DFT results

* tetragonal YRh$_{5}$In$_{4}$ [P4/mmm, no. 123]: DFT-r2SCAN (remark: elastically unstable) density 10.3 g/cm3
* K3Na2ReO6 [C2/m]: DFT-r2SCAN formation energy from the elements -1.9 eV per atom
* tetragonal Pd$_{12}$Cu$_{3}$Au [P4/mmm, no. 123]: DFT-r2SCAN average Bader volume of Pd 15.1 Å3, average Bader volume of Cu 11.2 Å3, average Bader volume of Au 17.0 Å3
* hexagonal ordered CaMgGe$_{0.5}$Si$_{0.5}$ [P$\bar{6}$m2, no. 187]: DFT-r2SCAN mean atoms-in-molecules (AIM) charge on Ca 1.34 e, mean atoms-in-molecules (AIM) charge on Mg 1.44 e, mean atoms-in-molecules (AIM) charge on Ge -2.76 e, mean atoms-in-molecules (AIM) charge on Si -2.80 e
* triclinic Bi$_{2}$B$_{8}$O$_{15}$ [P$\bar{1}$, no. 2]: DFT-r2SCAN stiffness matrix element C$_{45}$ 3.1 GPa, stiffness matrix element C$_{46}$ -4.2 GPa, stiffness matrix element C$_{56}$ -2.6 GPa
* orthorhombic Pb$_{2}$NiPuO$_{8}$ [Cmmm, no. 65]: r²SCAN+U minimum plutonium–oxygen bond distance d$_{min}$ 2.01 angstrom, minimum nickel–oxygen bond distance d$_{min}$ 2.09 angstrom, minimum lead–oxygen bond distance d$_{min}$ 2.13 angstrom
* monoclinic ordered Sc$_{0.125}$Al$_{0.875}$N [Cm, no. 8]: DFT-r2SCAN K$_{0}$ 199 GPa
* tetragonal Ba$_{2}$SrZr$_{2}$O$_{7}$ [I4/mmm, no. 139]: DFT-r2SCAN hole effective mass m$_{h}$* in the (001) plane 4.0 m_0, hole mass parallel to the c-axis 3.6 m_0
* monoclinic Nb$_{6}$C$_{5}$: DFT-r2SCAN perceptual lightness L* 81, CIE 1976 a* coordinate 0.00, CIELAB yellow-blue coordinate b* 6, C* (CIELAB color) 6
* monoclinic Zn$_{2}$CrSbO$_{6}$ [P2$_{1}$/m, no. 11]: r²SCAN+U μ$_{0M}$ 0.34 T
* trigonal PbNiTeO$_{6}$ [P$\bar{3}$1c, no. 163]: r²SCAN+U electric field gradient V$_{zz}$ at Pb 20.5 ×10²¹ V/m², lead electric field gradient (EFG) asymmetry parameter 0.00, electric field gradient V$_{zz}$ at Ni -0.26 ×10²¹ V/m², nickel electric field gradient (EFG) asymmetry parameter 0.00, absolute value of eQV_zz/h at the nickel nucleus 1.02 MHz, Ni NQR frequency ν$_{NQR}$ (highest line) 0.510 MHz
* ScMgPdAl [F-43m]: DFT-r2SCAN volume-normalized absorption cross section of a small nanosphere in water (400–700 nm) 14 μm²/μm³, volume-normalized absorption cross section of a small nanosphere in water (700–1350 nm) 2.6 μm²/μm³
* Sr2TiPd3Sb4 [P-4m2]: DFT-r2SCAN average Bader volume of Sr 19.7 Å3, average Bader volume of Ti 13.5 Å3, average Bader volume of Pd 23.4 Å3, average Bader volume of Sb 28.8 Å3
* tetragonal CaCeH$_{5}$ [I4$_{1}$md, no. 109]: DFT-r2SCAN minimum calcium–hydrogen bond distance d$_{min}$ 2.35 angstrom, minimum cerium–hydrogen bond distance d$_{min}$ 2.35 angstrom, H–H nearest-neighbor distance 2.39 angstrom
* orthorhombic La$_{5}$CuTi$_{2}$O$_{7}$S$_{5}$ [Pnma, no. 62]: DFT-HSE06 calculated direct band gap 2.47 eV, calculated band gap with SOC 2.43 eV [experiment: band gap 1.9 eV]
* K2CeNpN4 [P2/m]: DFT-r2SCAN separation of the two highest valence bands in the VBM spin channel 0.24 eV
* triclinic SrC$_{2}$O$_{4}$·H$_{2}$O [P$\bar{1}$, no. 2]: DFT-r2SCAN mean atoms-in-molecules (AIM) charge on Sr 1.70 e, mean atoms-in-molecules (AIM) charge on H 0.62 e, mean atoms-in-molecules (AIM) charge on C 1.75 e, mean atoms-in-molecules (AIM) charge on O -1.29 e
* trigonal HgGeAsBr [P3m1, no. 156]: r²SCAN+rVV10 formation energy from the elements -0.2 eV per atom
* tetragonal Sr$_{3}$ScSn$_{12}$ [P4/mmm, no. 123]: DFT-r2SCAN calculated band gap with SOC 0.00 eV
* tetragonal Y$_{8}$SnBi$_{5}$ [I$\bar{4}$, no. 82]: r²SCAN+rVV10 resistivity × MFP, worst axis 55.9 ×10⁻¹⁶ Ω m², transport spin polarisation 100 %
* alpha-PtBi$_{2}$: r²SCAN+rVV10 modulus of elasticity in shear 37.5 GPa, elastic modulus (E) 99.5 GPa, transverse contraction ratio 0.33, density 13.1 g/cm3, K 95.6 GPa, universal elastic anisotropy (A$_{U}$) 0.25 [experiment: density 13.34 g/cm³ (pararammelsbergite, 298 K)]
* monoclinic Tl$_{3}$CePu$_{2}$S$_{6}$ [C2/m, no. 12]: r²SCAN+rVV10 minimum plutonium–sulfur bond distance d$_{min}$ 2.80 angstrom, minimum cerium–sulfur bond distance d$_{min}$ 2.85 angstrom, minimum thallium–sulfur bond distance d$_{min}$ 3.21 angstrom
* tetragonal V$_{2}$Ir$_{3}$Ga [P4/mmm, no. 123], 193Ir Mössbauer parameters: DFT-r2SCAN mean IS (vs. metallic Ir) 0.71 mm/s
* CuAgAl [P21/m]: DFT-r2SCAN interband contribution to ε$_{2}$ at 0.5 eV 38, interband contribution to ε$_{2}$ at 0.75 eV 34, interband contribution to ε$_{2}$ at 1 eV 28, interband contribution to ε$_{2}$ at 1.25 eV 19, interband contribution to ε$_{2}$ at 1.5 eV 12, interband contribution to ε$_{2}$ at 2 eV 11
* monoclinic AsOBr [C2, no. 5]: r²SCAN+rVV10 [10$\bar{1}$]-direction electron mass 0.26 m_0, effective electron mass in the b direction 1.8 m_0, electron effective mass at 27° from the normal to the ab plane 2.4 m_0
* hexagonal Y$_{2}$AgAuS$_{4}$ [P$\bar{6}$m2, no. 187]: r²SCAN+rVV10 mean atoms-in-molecules (AIM) charge on Ag 0.37 e, mean atoms-in-molecules (AIM) charge on Y 2.05 e, mean atoms-in-molecules (AIM) charge on Au 0.17 e, mean atoms-in-molecules (AIM) charge on S -1.16 e
* trigonal FePaTcO$_{6}$ [P$\bar{3}$1c, no. 163]: DFT-HSE06 largest sphere-integrated Fe moment magnitude 4.07 μ_B, largest sphere-integrated Tc moment magnitude 1.61 μ_B
* Cs1 P2 S7 Y1 [P2$_{1}$/c, no. 14]: r²SCAN+rVV10 minimum phosphorus–sulfur bond distance d$_{min}$ 2.01 angstrom, minimum yttrium–sulfur bond distance d$_{min}$ 2.77 angstrom, minimum cesium–sulfur bond distance d$_{min}$ 3.47 angstrom
* Zr2CoPdCu [P21/m]: DFT-r2SCAN volume 17 A^3/atom
* orthorhombic RbTi$_{3}$NbO$_{9}$ [Pmn2$_{1}$, no. 31]: DFT-r2SCAN energy separation ΔE to the next valence band 0.00 eV
* orthorhombic V$_{6}$CrMn [Amm2, no. 38]: DFT-r2SCAN absolute value of eQV_zz/h at the manganese nucleus 4.84 MHz, Mn NQR frequency ν$_{NQR}$ (highest line) 1.43 MHz
* tetragonal V$_{4}$MnNi$_{15}$ [P4/mmm, no. 123]: DFT-r2SCAN μ$_{0M}$ 0.40 T, spin polarization of the density of states at the Fermi level 85 %